Calculated properties

Task: estimate the r²SCAN+rVV10 result for SnGaON in Pca2₁, #29 (at 600 kelvin).
Answer: lattice thermal conductivity 11 W/(m K), isotopically pure lattice thermal conductivity 11 W/(m K), lattice thermal conductivity in 100 nm grains 5.1 W/(m K), lattice thermal diffusivity 4.5 mm²/s, isochoric heat capacity 2.47 MJ/(m³ K) and heat capacity weighted anharmonic linewidth percent of frequency 1.4

Q: What does r²SCAN+U give for the nickel gold fluoride NiAu₂F₈ in P2₁/c, #14 (at 300 kelvin)?
A: The lattice thermal conductivity is 1.9 W/(m K), the isotopically pure lattice thermal conductivity is 1.9 W/(m K), the lattice thermal conductivity in 100 nm grains is 1.5 W/(m K), the lattice thermal diffusivity is 0.77 mm²/s, the isochoric heat capacity is 2.50 MJ/(m³ K) and the heat capacity weighted anharmonic linewidth percent of frequency is 3.3.

Task: estimate the r2SCAN result for ZnGaAlO4 in Imma (at 600 K).
Answer: lattice thermal conductivity (a) 11 W/(m K), lattice thermal conductivity (b) 11 W/(m K) and lattice thermal conductivity (c) 10 W/(m K)

Q: What does r²SCAN+rVV10 give for the strontium phosphide SrP in P-62m, #189 (at 600 kelvin)?
A: The lattice thermal conductivity is 2.8 W/(m K), the isotopically pure lattice thermal conductivity is 2.8 W/(m K), the lattice thermal conductivity in 100 nm grains is 2.0 W/(m K), the lattice thermal diffusivity is 1.9 mm²/s, the isochoric heat capacity is 1.45 MJ/(m³ K) and the heat capacity weighted anharmonic linewidth percent of frequency is 3.3.

Q: What does r2SCAN give for Zr₂FePdBi₂ intermetallic in I-42d, #122 (at 300 kelvin)?
A: The lattice thermal conductivity is 6.5 W/(m K), the isotopically pure lattice thermal conductivity is 6.5 W/(m K), the lattice thermal conductivity in 100 nm grains is 3.8 W/(m K), the lattice thermal diffusivity is 3.5 mm²/s, the isochoric heat capacity is 1.86 MJ/(m³ K) and the heat capacity weighted anharmonic linewidth percent of frequency is 0.71.

Q: What does r²SCAN+rVV10 give for the silver manganese gallium selenide Ag₂MnGaSe₄ in I-4, #82 (at 300 kelvin) (remark: metallic, and in good metals electrons carry most of the heat; the lattice part leaves out scattering by electrons, so may be too high)?
A: The lattice thermal conductivity is 1.0 W/(m K), the isotopically pure lattice thermal conductivity is 1.0 W/(m K), the lattice thermal conductivity in 100 nm grains is 0.77 W/(m K), the lattice thermal diffusivity is 0.64 mm²/s, the isochoric heat capacity is 1.61 MJ/(m³ K) and the heat capacity weighted anharmonic linewidth percent of frequency is 4.4.

Q: What does r2SCAN give for CuAu-ordered Ga₀.₅Al₀.₅As in P-4m2, #115 (at 300 kelvin)?
A: The lattice thermal conductivity (a) is 45 W/(m K), the lattice thermal conductivity (b) is 45 W/(m K) and the lattice thermal conductivity (c) is 39 W/(m K).
In the lab, Ga0.5Al0.5As (alloy, F-43m) shows a thermal conductivity of 11 W/(m K) (alloy).

Q: What does r2SCAN give for triclinic RuP₄ (at 300 kelvin)?
A: The lattice thermal conductivity is 27 W/(m K), the isotopically pure lattice thermal conductivity is 29 W/(m K), the lattice thermal conductivity in 100 nm grains is 13 W/(m K), the lattice thermal diffusivity is 13 mm²/s, the isochoric heat capacity is 2.15 MJ/(m³ K) and the heat capacity weighted anharmonic linewidth percent of frequency is 0.30.